Relaxed structures from a DFT study of interstitial W in HfO2 (P21/c)

They can include metastable forms and reference structures, such as a clean host or a free molecule. Learned potentials proposed many of the starting structures, and made any amorphous part.

A periodic cell (Hf48O96W, charge +2), relaxed in HSE06:
145
Lattice="-4.2463 10.3485 -5.2284 4.2463 10.3485 5.2284 11.134 -5.1742 -5.2284" pbc="T T T"
Hf 7.803 7.555 -8.932
O 6.25 6.426 -7.977
O 6.685 3.913 -7.739
O 6.737 9.115 -7.746
O 3.523 6.725 -7.106
O 8.48 1.709 -7.02
O 8.536 6.882 -7.044
Hf 5.121 2.784 -6.782
Hf 5.229 7.945 -6.794
Hf -0.062 7.99 -6.735
Hf 7.335 0.197 -6.304
Hf 2.203 5.246 -6.332
Hf 7.356 5.38 -6.32
Hf 7.354 10.572 -6.319
O 3.978 9.567 -6.154
O 9.048 -0.885 -6.012
O 3.914 4.227 -5.998
O 9.048 4.299 -5.995
O -1.198 9.472 -5.993
O 9.067 9.475 -6.025
W 2.679 7.947 -5.687
O 10.905 -3.848 -5.354
O 5.76 1.334 -5.357
O 5.821 6.478 -5.357
O 10.877 1.328 -5.285
O 10.894 6.51 -5.324
O 0.831 6.643 -5.309
O 5.761 11.674 -5.338
O 10.911 11.679 -5.348
O 0.616 11.763 -5.328
O 6.252 3.839 -5.123
O 6.252 9.019 -5.123
O 1.13 9.154 -4.99
O 3.059 6.177 -4.522
O 2.979 11.283 -4.45
O 8.066 0.862 -4.408
O 8.094 6.054 -4.423
O -2.17 11.24 -4.446
O 8.09 11.226 -4.44
Hf 4.697 4.957 -4.159
Hf 4.686 10.16 -4.173
Hf 9.817 15.299 -4.154
Hf 9.781 -0.218 -4.113
Hf 9.802 4.968 -4.118
Hf 9.796 10.131 -4.138
Hf -0.498 10.155 -4.098
Hf 6.912 2.386 -3.713
Hf 12.025 2.375 -3.682
Hf 6.906 7.539 -3.72
Hf 12.005 7.535 -3.694
O 3.373 8.601 -3.668
Hf 6.909 12.716 -3.715
Hf 12.023 12.722 -3.701
Hf 1.747 12.752 -3.691
O 8.641 -1.761 -3.421
O 3.448 3.523 -3.397
O 8.627 3.458 -3.421
Hf 1.592 7.534 -3.423
O -1.646 8.638 -3.372
O 8.609 8.64 -3.414
O -1.615 13.807 -3.402
O 3.459 13.843 -3.404
O 8.61 13.824 -3.416
O 5.335 1.181 -2.738
O 10.446 1.263 -2.701
O 5.319 6.428 -2.734
O 10.446 6.433 -2.717
O 0.202 11.594 -2.71
O 5.312 11.593 -2.747
O 10.453 11.595 -2.74
O 5.369 16.738 -2.726
O 0.09 6.339 -2.625
O 0.671 3.88 -2.484
O 5.79 3.904 -2.508
O 10.937 3.92 -2.488
O 5.708 9.086 -2.54
O 10.921 9.078 -2.472
O 5.785 14.211 -2.516
O 0.679 14.271 -2.485
O 0.609 9.07 -2.399
O 6.053 -1.461 -2.173
O 2.533 1.685 -1.852
O 12.784 1.719 -1.81
O 7.628 1.795 -1.814
O 2.527 6.829 -1.762
O 7.624 6.902 -1.823
O 12.768 6.874 -1.825
O 7.641 12.041 -1.847
O 2.501 12.059 -1.823
O 2.545 17.214 -1.836
Hf -0.91 2.781 -1.51
Hf 4.198 2.845 -1.527
Hf 9.378 2.816 -1.525
Hf 4.253 7.932 -1.521
Hf 9.34 7.969 -1.527
Hf 4.194 13.139 -1.542
Hf -0.896 13.153 -1.511
Hf -0.965 7.962 -1.443
Hf 1.327 0.217 -1.1
Hf 6.443 0.378 -1.07
Hf 6.467 5.384 -1.089
Hf 11.596 5.377 -1.091
Hf 1.325 10.566 -1.061
Hf 6.414 10.576 -1.134
Hf 1.329 15.739 -1.083
Hf 1.285 5.335 -1.014
O 3.06 9.457 -0.861
O 3.018 4.275 -0.758
O 8.185 4.321 -0.809
O 13.319 4.294 -0.807
O 8.141 9.484 -0.833
O 3.061 14.659 -0.781
O 4.89 6.532 -0.115
O 10.029 6.509 -0.122
O 4.87 11.691 -0.13
O 0.223 3.837 0.122
O 10.491 3.845 0.114
O 5.366 3.895 0.118
O 5.38 9.02 0.094
O 0.25 14.199 0.131
O 5.354 14.217 0.125
O 0.253 19.364 0.105
O 0.23 9.02 0.153
O 10.449 9.027 0.184
O 7.181 11.267 0.737
O 2.065 6.036 0.826
O 12.349 6.043 0.778
O 7.224 6.089 0.778
O 2.084 11.223 0.793
O 2.114 16.432 0.786
Hf 8.852 10.208 0.993
Hf 3.792 4.968 1.108
Hf 8.916 4.959 1.081
Hf 3.796 10.128 1.07
Hf 3.747 15.261 1.124
Hf 11.162 7.51 1.478
Hf 6.041 7.559 1.519
Hf 5.998 12.733 1.536
O 2.628 8.632 1.8
O 7.833 8.671 1.847
O 2.591 13.812 1.829
O 4.483 6.442 2.491
O 4.441 11.593 2.488
O 4.956 9.092 2.712
Hf 3.366 7.978 3.692

A periodic cell (Hf48O96W, charge +1, net moment 1 μB), relaxed in HSE06:
145
Lattice="-4.2463 10.3485 -5.2284 4.2463 10.3485 5.2284 11.134 -5.1742 -5.2284" pbc="T T T"
Hf 7.802 7.555 -8.943
O 6.266 6.423 -7.988
O 6.681 3.908 -7.728
O 6.712 9.095 -7.738
O 3.608 6.595 -7.211
O 8.544 6.873 -7.052
O 8.507 1.695 -7.041
Hf 5.125 2.781 -6.766
Hf 5.198 7.917 -6.806
Hf -0.116 7.991 -6.785
Hf 2.219 5.228 -6.351
Hf 7.339 0.201 -6.308
Hf 7.364 5.378 -6.321
Hf 7.343 10.562 -6.317
O 3.901 9.447 -6.099
O 9.045 -0.892 -6.009
O 9.05 4.286 -5.999
W 2.472 7.859 -5.97
O -1.227 9.467 -5.991
O 9.052 9.459 -6.016
O 3.905 4.184 -5.948
O 10.904 -3.842 -5.361
O 5.814 6.482 -5.361
O 0.769 6.583 -5.357
O 5.772 1.328 -5.346
O 10.885 1.325 -5.312
O 10.902 6.507 -5.334
O 0.617 11.74 -5.333
O 5.761 11.667 -5.346
O 10.908 11.673 -5.342
O 6.251 3.852 -5.114
O 6.222 9.011 -5.117
O 1.111 9.119 -5.001
O 3.071 6.266 -4.579
O 2.983 11.275 -4.463
O 8.08 0.877 -4.424
O 8.103 6.062 -4.435
O -2.166 11.247 -4.45
O 8.092 11.229 -4.445
Hf 4.685 4.981 -4.157
Hf 9.811 15.297 -4.154
Hf 9.786 -0.22 -4.126
Hf 9.805 4.965 -4.126
Hf -0.491 10.146 -4.107
Hf 4.68 10.138 -4.128
Hf 9.798 10.131 -4.14
Hf 6.91 2.392 -3.715
Hf 12.027 2.369 -3.689
Hf 6.913 7.546 -3.71
Hf 12.026 7.55 -3.701
Hf 1.755 12.738 -3.697
Hf 6.904 12.711 -3.718
Hf 12.029 12.719 -3.701
Hf 1.707 7.589 -3.503
O 8.618 -1.736 -3.409
O 8.621 3.47 -3.412
O 3.429 3.571 -3.37
O 8.616 8.647 -3.405
O -1.656 8.653 -3.373
O -1.629 13.819 -3.393
O 3.456 13.836 -3.401
O 8.595 13.842 -3.397
O 3.448 8.73 -3.331
O 5.366 16.747 -2.776
O 5.324 1.268 -2.736
O 10.451 1.253 -2.716
O 0.158 6.398 -2.676
O 5.334 6.448 -2.736
O 10.464 6.434 -2.733
O 0.201 11.601 -2.719
O 5.321 11.588 -2.738
O 10.455 11.598 -2.736
O 0.677 3.907 -2.496
O 5.794 3.927 -2.512
O 10.934 3.912 -2.497
O 5.816 9.093 -2.503
O 10.931 9.085 -2.486
O 5.775 14.204 -2.536
O 0.681 14.262 -2.493
O 5.865 -1.275 -2.358
O 0.627 9.088 -2.414
O 7.656 12.034 -1.853
O 2.512 17.18 -1.866
O 2.538 1.69 -1.846
O 7.65 1.745 -1.832
O 12.776 1.701 -1.813
O 2.566 6.815 -1.787
O 7.652 6.884 -1.828
O 12.79 6.873 -1.848
O 2.517 12.034 -1.832
Hf -0.897 2.801 -1.526
Hf 4.21 2.848 -1.531
Hf 9.377 2.808 -1.528
Hf -0.931 7.963 -1.475
Hf 4.255 7.99 -1.515
Hf 9.357 7.974 -1.526
Hf -0.896 13.148 -1.517
Hf 4.203 13.128 -1.536
Hf 1.322 0.225 -1.099
Hf 6.428 0.359 -1.079
Hf 1.311 5.366 -1.051
Hf 6.464 5.395 -1.096
Hf 11.603 5.382 -1.116
Hf 1.328 10.563 -1.059
Hf 6.463 10.572 -1.1
Hf 1.325 15.724 -1.084
O 8.172 4.295 -0.808
O 13.309 4.276 -0.799
O 3.03 9.443 -0.761
O 8.179 9.477 -0.792
O 3.053 14.639 -0.783
O 3.013 4.266 -0.749
O 4.893 6.511 -0.11
O 10.036 6.494 -0.143
O 4.895 11.679 -0.121
O 0.229 3.844 0.117
O 10.495 3.84 0.103
O 5.365 3.875 0.111
O 0.231 9.017 0.147
O 5.373 9.025 0.109
O 0.242 14.198 0.122
O 5.359 14.194 0.114
O 0.243 19.365 0.115
O 10.479 9.012 0.15
O 12.376 6.068 0.712
O 2.073 6.051 0.81
O 7.223 6.079 0.769
O 2.094 11.248 0.794
O 7.234 11.269 0.768
O 2.118 16.44 0.77
Hf 8.91 4.948 1.067
Hf 3.789 4.962 1.098
Hf 3.791 10.129 1.091
Hf 8.909 10.156 1.069
Hf 3.786 15.3 1.097
Hf 6.003 7.536 1.503
Hf 11.174 7.484 1.471
Hf 6.02 12.725 1.532
O 2.607 8.644 1.83
O 7.738 8.663 1.809
O 2.601 13.846 1.825
O 4.445 6.43 2.495
O 4.454 11.609 2.49
O 4.935 9.088 2.724
Hf 3.358 7.969 3.699

A periodic cell (Hf48O96W), relaxed in HSE06:
145
Lattice="-4.2463 10.3485 -5.2284 4.2463 10.3485 5.2284 11.134 -5.1742 -5.2284" pbc="T T T"
Hf 7.763 7.559 -8.881
O 6.148 6.444 -7.947
O 6.573 3.871 -7.714
O 6.683 9.118 -7.733
O 8.582 1.697 -7.076
O 3.374 6.906 -7.041
O 8.391 7.134 -6.852
Hf 5.066 2.769 -6.753
Hf 0.03 7.945 -6.823
Hf 5.118 7.974 -6.753
Hf 2.272 10.552 -6.391
Hf 7.381 0.232 -6.328
Hf 7.176 5.348 -6.272
Hf 2.224 5.366 -6.336
Hf 7.327 10.586 -6.303
O 3.982 9.506 -6.063
O 9.081 -0.882 -6.017
O 3.926 4.291 -6.041
O -1.19 9.42 -6.038
O 9.105 9.619 -6.039
O 8.865 4.133 -5.939
O 10.607 6.344 -5.62
O 5.782 1.31 -5.369
O 0.636 6.471 -5.375
O 0.708 11.663 -5.43
O 10.959 -3.858 -5.303
O 10.938 1.313 -5.32
O 5.661 6.55 -5.288
O 1.241 8.932 -5.259
O 5.762 11.695 -5.331
O 10.924 11.69 -5.324
O 6.17 3.811 -5.087
O 6.275 9.036 -5.115
O 2.959 11.198 -4.453
O 8.096 0.885 -4.439
O 2.94 5.964 -4.44
O 8.014 5.996 -4.39
O 8.068 11.229 -4.402
Hf -0.243 10.105 -4.316
O -2.069 11.219 -4.262
Hf 9.813 -0.203 -4.14
Hf 4.657 4.948 -4.114
Hf 9.756 4.944 -4.119
Hf 4.68 10.122 -4.144
Hf 9.793 10.157 -4.132
Hf 9.791 15.291 -4.115
Hf 1.815 7.505 -3.755
Hf 6.897 2.371 -3.715
Hf 12.031 2.367 -3.694
Hf 6.891 7.543 -3.704
Hf 1.807 12.721 -3.727
Hf 6.867 12.722 -3.695
Hf 12.038 12.739 -3.658
Hf 12.087 7.596 -3.648
O 3.567 8.565 -3.471
O 8.623 -1.706 -3.426
O 3.476 3.435 -3.401
O 8.603 3.463 -3.386
O 8.631 8.629 -3.442
O 3.493 13.817 -3.418
O 8.566 13.808 -3.422
O -1.649 13.851 -3.408
O -1.645 8.802 -3.311
O 5.342 1.254 -2.773
O 10.485 6.451 -2.795
O 0.185 11.674 -2.842
O 5.339 16.781 -2.767
O 10.455 1.272 -2.717
O 0.231 6.415 -2.734
O 5.338 6.41 -2.704
O 0.929 9.007 -2.658
O 5.293 11.591 -2.719
O 10.473 11.61 -2.734
O 5.821 -1.248 -2.576
O 0.698 3.906 -2.481
O 5.801 3.906 -2.492
O 10.917 3.935 -2.496
O 5.813 9.086 -2.488
O 10.946 9.113 -2.504
O 0.706 14.346 -2.52
O 5.778 14.258 -2.497
W -1.568 10.625 -2.143
O 2.543 17.218 -1.853
O 2.51 1.681 -1.776
O 7.659 1.719 -1.834
O 12.758 1.749 -1.798
O 2.556 6.835 -1.845
O 7.656 6.89 -1.819
O 12.797 6.895 -1.796
O 7.604 12.044 -1.818
O 2.473 12.051 -1.843
Hf -0.848 2.8 -1.489
Hf 4.236 2.798 -1.538
Hf 9.365 2.812 -1.521
Hf -0.782 8 -1.548
Hf 4.22 7.973 -1.535
Hf 9.364 7.986 -1.55
Hf 4.192 13.132 -1.524
Hf -0.893 13.303 -1.54
Hf 1.228 10.492 -1.176
Hf 1.337 0.176 -1.067
Hf 1.358 5.387 -1.081
Hf 6.463 5.395 -1.095
Hf 11.6 5.388 -1.093
Hf 6.432 10.552 -1.081
Hf 1.359 15.781 -1.086
O 3.06 4.283 -0.786
O 8.172 4.298 -0.798
O 13.322 4.313 -0.787
O 3.011 9.442 -0.803
O 8.168 9.473 -0.822
O 3.026 14.63 -0.772
O 10.028 6.502 -0.154
O 4.896 6.512 -0.111
O 4.853 11.672 -0.107
O 0.253 3.825 0.136
O 5.369 3.839 0.105
O 10.492 3.854 0.111
O 0.235 9.002 0.134
O 5.328 9.032 0.126
O 10.5 9.011 0.078
O 0.239 14.135 0.12
O 5.353 14.166 0.121
O 0.26 19.375 0.144
O 1.964 11.247 0.738
O 12.334 6.046 0.795
O 2.114 6.079 0.795
O 7.205 6.063 0.787
O 7.194 11.221 0.794
O 2.125 16.469 0.785
Hf 8.93 10.134 1.049
Hf 3.819 4.98 1.078
Hf 8.918 4.967 1.071
Hf 3.727 10.152 1.056
Hf 3.819 15.319 1.087
Hf 6.014 7.563 1.514
Hf 11.168 7.556 1.498
Hf 6.004 12.701 1.538
O 7.737 8.643 1.791
O 2.594 8.668 1.837
O 2.627 13.843 1.86
O 4.442 6.477 2.503
O 4.424 11.602 2.509
O 4.927 9.113 2.746
Hf 3.356 7.981 3.71

A periodic cell (Hf48O96W, charge +2), relaxed in DD-r2SCAN (22% exact exchange):
145
Lattice="-4.2408 10.328 -5.2028 4.2408 10.328 5.2028 11.0645 -5.164 -5.2028" pbc="T T T"
Hf 7.742 7.542 -8.89
O 6.197 6.408 -7.936
O 6.639 3.906 -7.704
O 6.69 9.097 -7.712
O 3.487 6.707 -7.075
O 8.404 1.727 -6.964
O 8.46 6.892 -6.987
Hf 5.191 7.924 -6.762
Hf 5.082 2.774 -6.747
Hf -0.082 7.968 -6.701
Hf 7.282 0.192 -6.271
Hf 2.176 5.23 -6.305
Hf 7.304 5.364 -6.291
Hf 7.302 10.547 -6.288
O 3.947 9.553 -6.127
O 9.003 -0.863 -5.999
O 3.892 4.232 -5.982
O 9.008 4.316 -5.986
O -1.192 9.47 -5.978
O 9.024 9.478 -6.015
W 2.662 7.927 -5.657
O 10.833 -3.839 -5.324
O 5.714 1.333 -5.322
O 10.806 1.326 -5.255
O 5.776 6.465 -5.329
O 10.822 6.499 -5.291
O 0.799 6.62 -5.278
O 0.592 11.736 -5.295
O 5.714 11.652 -5.308
O 10.837 11.656 -5.315
O 6.216 3.828 -5.103
O 6.214 8.998 -5.103
O 1.117 9.134 -4.965
O 3.023 6.153 -4.49
O 8.002 0.838 -4.367
O 8.028 6.016 -4.379
O -2.186 11.193 -4.403
O 2.942 11.243 -4.413
O 8.024 11.18 -4.399
Hf 9.725 -0.216 -4.091
Hf 4.667 4.95 -4.138
Hf 9.746 4.961 -4.096
Hf -0.503 10.137 -4.073
Hf 4.656 10.143 -4.147
Hf 9.742 10.113 -4.117
Hf 9.762 15.271 -4.134
Hf 6.869 2.383 -3.695
Hf 11.957 2.372 -3.664
Hf 6.863 7.527 -3.701
Hf 11.939 7.525 -3.675
Hf 1.729 12.729 -3.672
Hf 6.867 12.692 -3.697
Hf 11.955 12.698 -3.682
O 3.36 8.575 -3.64
O 8.602 -1.774 -3.418
O 8.594 3.425 -3.425
O 3.437 3.497 -3.394
Hf 1.575 7.522 -3.406
O -1.63 8.597 -3.373
O 8.576 8.6 -3.415
O -1.598 13.756 -3.404
O 3.449 13.795 -3.404
O 8.575 13.776 -3.416
O 5.294 1.179 -2.715
O 10.384 1.256 -2.683
O 5.281 6.414 -2.718
O 10.385 6.417 -2.697
O 0.19 11.57 -2.69
O 5.275 11.569 -2.727
O 10.391 11.567 -2.72
O 5.329 16.703 -2.706
O 0.081 6.328 -2.609
O 0.672 3.877 -2.477
O 5.765 3.899 -2.501
O 10.884 3.912 -2.48
O 5.688 9.069 -2.531
O 10.87 9.061 -2.464
O 0.677 14.245 -2.477
O 5.76 14.183 -2.508
O 0.604 9.057 -2.389
O 6.02 -1.457 -2.171
O 2.505 1.7 -1.823
O 12.703 1.737 -1.78
O 7.574 1.806 -1.788
O 7.568 6.91 -1.795
O 12.689 6.882 -1.798
O 7.589 12.035 -1.82
O 2.472 12.054 -1.794
O 2.513 17.198 -1.81
O 2.499 6.833 -1.736
Hf -0.905 2.774 -1.503
Hf 4.179 2.835 -1.518
Hf 9.332 2.805 -1.516
Hf 4.23 7.918 -1.514
Hf 9.294 7.949 -1.518
Hf -0.892 13.123 -1.502
Hf 4.175 13.107 -1.532
Hf -0.962 7.943 -1.432
Hf 1.319 0.212 -1.093
Hf 6.406 0.373 -1.062
Hf 6.433 5.371 -1.086
Hf 11.539 5.362 -1.088
Hf 1.315 10.541 -1.052
Hf 6.385 10.55 -1.126
Hf 1.32 15.702 -1.077
Hf 1.278 5.321 -1.01
O 3.055 9.456 -0.867
O 3.018 4.285 -0.771
O 8.16 4.331 -0.825
O 13.27 4.306 -0.823
O 8.119 9.482 -0.842
O 3.064 14.652 -0.797
O 4.861 6.517 -0.11
O 9.975 6.496 -0.116
O 4.844 11.666 -0.123
O 0.23 3.825 0.118
O 10.449 3.834 0.108
O 5.35 3.881 0.113
O 5.362 8.998 0.089
O 0.259 14.168 0.126
O 5.339 14.181 0.12
O 0.261 19.321 0.101
O 0.238 8.999 0.15
O 10.409 9.006 0.178
O 2.045 6.001 0.843
O 12.282 6.012 0.784
O 7.18 6.055 0.791
O 2.065 11.181 0.81
O 7.14 11.221 0.755
O 2.093 16.378 0.8
Hf 8.82 10.184 0.998
Hf 3.781 4.96 1.103
Hf 8.879 4.951 1.075
Hf 3.785 10.11 1.068
Hf 3.742 15.237 1.115
Hf 6.015 7.545 1.51
Hf 11.114 7.493 1.468
Hf 5.976 12.707 1.529
O 2.637 8.593 1.775
O 7.811 8.631 1.824
O 2.604 13.766 1.801
O 4.463 6.427 2.485
O 4.423 11.568 2.482
O 4.948 9.075 2.695
Hf 3.365 7.957 3.675

A periodic cell (Hf48O96W, charge +1, net moment 1 μB), relaxed in DD-r2SCAN (22% exact exchange):
145
Lattice="-4.2408 10.328 -5.2028 4.2408 10.328 5.2028 11.0645 -5.164 -5.2028" pbc="T T T"
Hf 7.736 7.544 -8.9
O 6.209 6.407 -7.947
O 6.63 3.902 -7.695
O 6.661 9.078 -7.705
O 3.571 6.582 -7.179
O 8.426 1.714 -6.984
O 8.464 6.882 -6.996
Hf 5.157 7.899 -6.774
Hf 5.08 2.772 -6.732
Hf -0.132 7.972 -6.748
Hf 7.28 0.197 -6.276
Hf 2.189 5.219 -6.321
Hf 7.306 5.364 -6.291
Hf 7.286 10.538 -6.286
O 3.871 9.438 -6.082
O 8.996 -0.869 -5.997
O 9.003 4.302 -5.989
O -1.226 9.467 -5.978
O 9.004 9.463 -6.005
O 3.877 4.188 -5.931
W 2.449 7.842 -5.931
O 10.827 -3.833 -5.331
O 5.719 1.327 -5.313
O 10.808 1.324 -5.28
O 5.762 6.471 -5.332
O 10.824 6.497 -5.301
O 0.736 6.566 -5.319
O 5.708 11.645 -5.316
O 0.589 11.717 -5.299
O 10.83 11.652 -5.31
O 6.211 3.841 -5.093
O 6.181 8.991 -5.098
O 1.088 9.103 -4.976
O 3.031 6.236 -4.541
O 8.01 0.854 -4.383
O 8.032 6.027 -4.392
O -2.187 11.203 -4.408
O 2.943 11.237 -4.427
O 8.023 11.185 -4.405
Hf 9.725 -0.217 -4.104
Hf 4.651 4.973 -4.135
Hf 9.744 4.958 -4.105
Hf -0.502 10.13 -4.082
Hf 4.645 10.12 -4.108
Hf 9.738 10.114 -4.119
Hf 9.752 15.271 -4.135
Hf 6.861 2.389 -3.697
Hf 11.955 2.367 -3.67
Hf 6.864 7.533 -3.692
Hf 11.954 7.539 -3.682
Hf 1.732 12.716 -3.677
Hf 6.856 12.688 -3.7
Hf 11.955 12.696 -3.682
Hf 1.68 7.576 -3.48
O 8.576 -1.749 -3.408
O 8.583 3.44 -3.415
O 3.412 3.547 -3.365
O -1.646 8.615 -3.372
O 8.577 8.608 -3.407
O -1.616 13.769 -3.394
O 3.442 13.789 -3.4
O 8.554 13.798 -3.397
O 3.427 8.698 -3.326
O 5.324 16.714 -2.756
O 10.383 1.247 -2.697
O 5.281 1.263 -2.715
O 0.14 6.384 -2.655
O 5.291 6.433 -2.718
O 10.396 6.419 -2.714
O 0.185 11.578 -2.699
O 5.279 11.563 -2.719
O 10.388 11.571 -2.717
O 0.671 3.903 -2.488
O 5.764 3.92 -2.503
O 10.877 3.905 -2.49
O 5.784 9.076 -2.496
O 10.875 9.069 -2.478
O 0.675 14.237 -2.484
O 5.745 14.179 -2.527
O 5.837 -1.273 -2.351
O 0.617 9.074 -2.403
O 2.504 1.705 -1.817
O 12.691 1.72 -1.784
O 7.592 1.76 -1.805
O 2.533 6.819 -1.758
O 7.592 6.891 -1.801
O 12.705 6.881 -1.821
O 2.484 12.03 -1.804
O 7.599 12.027 -1.828
O 2.479 17.167 -1.837
Hf -0.897 2.793 -1.519
Hf 4.185 2.839 -1.521
Hf 9.327 2.799 -1.52
Hf -0.933 7.945 -1.464
Hf 4.229 7.971 -1.506
Hf 9.306 7.954 -1.518
Hf -0.896 13.119 -1.508
Hf 4.18 13.099 -1.527
Hf 1.309 0.22 -1.093
Hf 6.389 0.356 -1.071
Hf 6.426 5.381 -1.09
Hf 11.541 5.368 -1.113
Hf 1.315 10.539 -1.051
Hf 6.427 10.547 -1.094
Hf 1.312 15.69 -1.078
Hf 1.297 5.351 -1.044
O 3.008 4.277 -0.76
O 8.143 4.306 -0.822
O 13.257 4.288 -0.816
O 3.024 9.443 -0.771
O 8.149 9.475 -0.803
O 3.05 14.631 -0.797
O 4.86 6.499 -0.104
O 9.977 6.482 -0.137
O 4.863 11.656 -0.115
O 0.231 3.833 0.113
O 10.45 3.83 0.098
O 5.345 3.863 0.107
O 0.234 8.996 0.144
O 5.353 9.004 0.104
O 10.433 8.991 0.145
O 0.246 14.168 0.118
O 5.339 14.161 0.11
O 0.247 19.323 0.11
O 12.304 6.039 0.717
O 2.048 6.016 0.829
O 7.176 6.048 0.783
O 2.069 11.204 0.811
O 7.187 11.227 0.782
O 2.093 16.387 0.787
Hf 8.87 4.941 1.063
Hf 3.774 4.955 1.094
Hf 3.776 10.111 1.088
Hf 8.871 10.137 1.068
Hf 3.774 15.275 1.09
Hf 5.976 7.524 1.497
Hf 11.121 7.469 1.46
Hf 5.991 12.701 1.525
O 2.613 8.604 1.803
O 7.718 8.627 1.789
O 2.607 13.799 1.797
O 4.423 6.416 2.489
O 4.431 11.585 2.483
O 4.923 9.072 2.706
Hf 3.353 7.949 3.682

A periodic cell (Hf48O96W), relaxed in DD-r2SCAN (22% exact exchange):
145
Lattice="-4.2408 10.328 -5.2028 4.2408 10.328 5.2028 11.0645 -5.164 -5.2028" pbc="T T T"
Hf 7.696 7.55 -8.84
O 6.096 6.426 -7.901
O 6.522 3.861 -7.675
O 6.634 9.099 -7.697
O 8.511 1.701 -7.027
O 3.323 6.911 -6.985
O 8.333 7.121 -6.813
Hf 0.011 7.926 -6.785
Hf 5.022 2.758 -6.715
Hf 5.073 7.954 -6.716
Hf 2.24 10.526 -6.358
Hf 7.323 0.225 -6.295
Hf 2.192 5.351 -6.304
Hf 7.272 10.558 -6.27
Hf 7.119 5.328 -6.236
O 9.031 -0.865 -6
O 3.906 4.306 -6.03
O -1.192 9.415 -6.018
O 3.96 9.507 -6.05
O 9.057 9.613 -6.024
O 8.8 4.116 -5.895
O 10.545 6.336 -5.573
O 0.685 11.644 -5.397
O 10.88 -3.848 -5.271
O 5.732 1.306 -5.336
O 10.862 1.311 -5.286
O 0.611 6.46 -5.343
O 5.614 6.538 -5.256
O 5.712 11.669 -5.296
O 10.848 11.668 -5.289
O 1.223 8.913 -5.233
O 6.124 3.796 -5.06
O 6.234 9.013 -5.093
O 8.03 0.863 -4.396
O 2.895 5.928 -4.398
O 7.951 5.968 -4.35
O 2.915 11.152 -4.41
O 8.001 11.181 -4.359
Hf -0.254 10.089 -4.289
O -2.085 11.187 -4.238
Hf 9.753 -0.2 -4.117
Hf 4.622 4.941 -4.09
Hf 9.696 4.93 -4.09
Hf 4.645 10.104 -4.121
Hf 9.735 10.138 -4.109
Hf 9.731 15.262 -4.091
Hf 6.851 2.368 -3.693
Hf 11.96 2.364 -3.671
Hf 1.796 7.491 -3.737
Hf 6.846 7.53 -3.684
Hf 1.786 12.7 -3.709
Hf 6.821 12.698 -3.675
Hf 12.01 7.576 -3.636
Hf 11.967 12.715 -3.635
O 3.553 8.526 -3.471
O 8.586 -1.726 -3.424
O 3.462 3.408 -3.401
O 8.561 3.436 -3.371
O 8.593 8.59 -3.441
O -1.64 13.807 -3.402
O 3.482 13.768 -3.417
O 8.529 13.756 -3.422
O -1.641 8.773 -3.298
O 5.301 1.248 -2.752
O 10.418 6.434 -2.77
O 0.172 11.656 -2.822
O 10.389 1.265 -2.695
O 0.216 6.401 -2.716
O 5.298 6.394 -2.684
O 5.253 11.563 -2.699
O 10.406 11.583 -2.712
O 5.301 16.744 -2.746
O 5.79 -1.245 -2.564
O 0.923 8.994 -2.646
O 0.69 3.898 -2.473
O 5.771 3.899 -2.48
O 10.862 3.926 -2.483
O 5.783 9.068 -2.48
O 10.89 9.095 -2.497
O 5.749 14.23 -2.488
O 0.703 14.316 -2.511
W -1.573 10.594 -2.125
O 2.482 1.693 -1.754
O 7.599 1.735 -1.799
O 12.677 1.763 -1.766
O 2.525 6.838 -1.819
O 7.599 6.894 -1.79
O 12.712 6.897 -1.772
O 2.444 12.042 -1.816
O 7.545 12.042 -1.787
O 2.513 17.201 -1.826
Hf -0.852 2.79 -1.482
Hf 4.212 2.789 -1.528
Hf 9.315 2.8 -1.506
Hf -0.784 7.981 -1.533
Hf 4.198 7.952 -1.526
Hf 9.316 7.965 -1.54
Hf 4.17 13.101 -1.513
Hf -0.888 13.271 -1.53
Hf 1.222 10.469 -1.167
Hf 1.326 0.176 -1.058
Hf 1.344 5.373 -1.076
Hf 6.427 5.38 -1.087
Hf 11.538 5.373 -1.085
Hf 6.396 10.526 -1.075
Hf 1.347 15.745 -1.078
O 3.053 4.291 -0.797
O 8.144 4.309 -0.807
O 13.269 4.324 -0.798
O 3.008 9.439 -0.812
O 8.141 9.473 -0.834
O 3.022 14.617 -0.784
O 4.865 6.501 -0.104
O 9.972 6.49 -0.145
O 4.824 11.649 -0.099
O 0.259 3.817 0.132
O 5.348 3.83 0.103
O 10.447 3.842 0.109
O 0.242 8.981 0.135
O 5.31 9.011 0.122
O 10.455 8.989 0.075
O 0.247 14.108 0.114
O 5.334 14.135 0.116
O 0.265 19.335 0.144
O 2.092 6.048 0.81
O 7.158 6.03 0.803
O 12.261 6.012 0.812
O 1.952 11.205 0.753
O 7.149 11.178 0.808
O 2.107 16.421 0.796
Hf 8.89 10.115 1.046
Hf 3.804 4.973 1.075
Hf 8.879 4.959 1.07
Hf 3.716 10.131 1.057
Hf 3.804 15.289 1.085
Hf 5.987 7.55 1.51
Hf 11.116 7.543 1.492
Hf 5.978 12.677 1.531
O 2.599 8.63 1.817
O 7.718 8.605 1.767
O 2.628 13.794 1.833
O 4.421 6.458 2.499
O 4.404 11.574 2.505
O 4.917 9.094 2.73
Hf 3.351 7.962 3.697
